Simulation summary

When the reaction O-Zr(NEtMe)3* + OH → O-Zr(NEtMe)2(OH)* + NEtMe (ligand's substitution by a radical; following O-H* + Zr(NEtMe)4 → O-Zr(NEtMe)3* + HNEtMe; the grafted Zr is bonded to two O of the surface) on hydroxylated m-ZrO₂(1̄11) with 4.5 bridging OH groups per nm² (surface cell area 1.33 nm²) is calculated with HSE06-D3(BJ)//r²SCAN+rVV10 (remark: not checked against measurements), the reaction energy (from the separated reactants to the separated products) is -1.76 eV.
When chlorine substituting for oxygen in amorphous InGaZnO₄ (O site, pre-substitution d(O–Ga) = 1.93 Å, d(O–Zn) = 1.95 Å, d(O–Ga) = 1.97 Å) is calculated with DD-PBE0 (remark: a learned potential made the glass; not checked against measurements; one site in one model), the Fermi level, counted upwards from the conduction band minimum, at which the ion takes two electrons and parts into a neutral O vacancy and a distant ion (charge +1) is 0.37 eV.
When a surface Al atom (bonded to 3 O, and to Cl of the adsorbate; 0.3 Å above the adsorbate-free surface's top heavy atom; one of 3 alike) beside reacted WCl6 (split into Cl5OW (with O from the slab, on Al) and Cl (on Al)) on clean α-Al₂O₃(0001) slab (surface coverage 0.73 nm⁻²) is calculated with r²SCAN ΔSCF on r²SCAN+rVV10 geometries (remark: its lab check passed, but had no case like this; other products may be lower), the core-level Al 2p3/2 binding-energy shift (relative to the substrate's own line) is -0.09 eV, the initial-state part of the Al 2p3/2 shift (relative to the substrate's own line) is -0.26 eV and the final-state (screening) part of the Al 2p3/2 shift (relative to the substrate's own line) is 0.17 eV.
When initially clean Au(100) after adsorption of 0.7 Cl atoms per nm² (surface unit cell of 1.34 nm²) is calculated with rev-vdW-DF2//r²SCAN+rVV10 (remark: r2SCAN+rVV10 missed its lab check on level shifts), the work function is 5.51 eV and the change in work function from the unmodified surface is 0.20 eV.
When a H(Te) center in rhombohedral Bi₂Te₃ (space group R3̄m, #166) (6c site, nearest neighbors 3 Bi + 2 Te, mean bond length 3.36 Å, elemental reservoirs with Δμ = 0) is calculated with HSE06 hybrid DFT (remark: not checked against measurements), the formation energy with Fermi level in mid gap is 1.58 eV, the most stable charge with Fermi level in mid gap is 1 e, the formation energy with Fermi level at valence band top (charge +1) is 1.15 eV and the formation energy with Fermi level at valence band top (charge -3) is 3.63 eV.
When a Br atom (bonded to Hf of the surface; accepting an H bond from O) of reacted SiBr4 (split into Br3Si (on Hf and O) and Br (on Hf)) on (1̄11)-oriented monoclinic HfO₂ after surface hydroxylation (2.3 × 10¹⁴ terminal and 2.3 × 10¹⁴ bridging OH groups/cm²) (surface coverage 0.76 nm⁻²) is calculated with PBEsol ΔSCF on r²SCAN+rVV10 geometries (remark: its lab check passed, but had no case like this; other products may be lower), the core-level Br 3d5/2 binding energy (from the vacuum level of the adsorbate-free surface, calibrated to one measured line) is 73.08 eV.
When the C(O)-Cl(O) complex in β-Ga₂O₃ (charge 0, spin 1/2, on the O site with 3 Ga at a mean 1.91 Å and the O site with 4 Ga at a mean 2.01 Å, about Cs symmetry, nucleus: Ga with 5 O at 1.91 to 2.09 Å and 1 C at 2.19 Å, 2.19 Å from the atom with the most spin) is calculated with HSE06 hybrid DFT (remark: this charge is never the stable one), the quadrupole coupling eQVzz/h of ⁶⁹Ga is 10.8 MHz, the field-gradient asymmetry η is 0.00, the net spin on the atom (in its Voronoi cell) is 0.087 electrons, the net s spin on the atom (in its PAW sphere) is 0.021 electrons, the net p spin on the atom (in its PAW sphere) is 0.041 electrons and the net d spin on the atom (in its PAW sphere) is 0.025 electrons.
We ran RPBE on rescaled r²SCAN geometries on cleavage fracture on a (111) plane decorated with Se_Ir substitutional defects in Ir (space group Fm3̄m, #225) (3.91 Se atoms/nm² (1 per 4 primitive surface cells), charge-neutral supercell, cleaved between atomic layers 2.22 Å apart) (remark: not checked against measurements) and found that its relaxed work of separation (both faces together) is 2.57 J/m².
We ran rev-vdW-DF2 on the band of the Si-O stretch of OH bonded to Si (one mode per cell) at the reacting site after the step Hf-O-H* + Hf(NMe2)4 → Hf-O-Hf(NMe2)3* + HNMe2 (earlier: HfCl4 binds at O-H and loses Cl as HCl, then H2O replaces the grafted group's Cl with OH, releasing HCl (three times)) on alpha-cristobalite SiO₂ (101) surface carrying 4.9 × 10¹⁴ single silanols/cm² (1.6 nm² supercell) (remark: such values missed their lab check in r2SCAN+rVV10; the product may have lower forms) and found that its harmonic wavenumber is 968 cm-1.
We ran harmonic transition-state theory on r²SCAN+rVV10//rev-vdW-DF2 on Co(CH₂CHCH₂)(CO)₃(ads) → Co(CH₂CHCH)(CO)₃(ads) + H(ads) on the Co(0001) surface (remark: the same calculation in rev-vdW-DF2 missed its lab check on barriers; its magnetic state may differ from rev-vdW-DF2's; it probably has a faster way to split) and found that its log10 of the backward rate constant in s⁻¹ (300 °C, per site at unit coverages) is 1.5 and its log10 of the reaction probability per collision from the gas (300 °C) is 0.0.
We ran r²SCAN on r²SCAN+rVV10 geometries on an isolated TiO₂(101) slab of 6 cation layers cleaved from bulk anatase (I41/amd) (2×1 cell, bare, 1 Ba and 1 V_O per 39 Å² cell with Ba substituted for Ti, dopants in the middle layers) (remark: not checked against measurements) and found that its solution energy (taking up rock-salt BaO and giving off rutile TiO2) is 0.885 eV per Ba and its magnitude of the change on doping in the vacuum-level step is 0.43 eV.
When Si–O bond cleavage in Si(OSiH₃)(OH)F-OSiH₃ (a cluster model of SiO₂) by H₃PO₄ together with H₃O⁺ in aqueous solution (associative mechanism, 3 additional explicit waters, preformed etchant complex at 1 mol/L) is calculated with ωB97M-V/SMD//B3LYP-D4 (remark: this method missed its lab check), the gas-phase electronic part of the Gibbs energy barrier at 25 °C is -9.4 kJ/mol, the continuum solvation part of the Gibbs energy barrier at 25 °C is -7.5 kJ/mol, the zero-point part of the Gibbs energy barrier at 25 °C is 17.9 kJ/mol, the thermal enthalpy part of the Gibbs energy barrier at 25 °C is -7.3 kJ/mol and the entropic (-TΔS) part of the Gibbs energy barrier at 25 °C is 75.4 kJ/mol.